Computed values

[r2SCAN+SOC] PdHf2Ge2 (P4/mbm): D(E) averaged from about 0.2 eV below to about 0.2 eV above EF = 0.380 states/eV per atom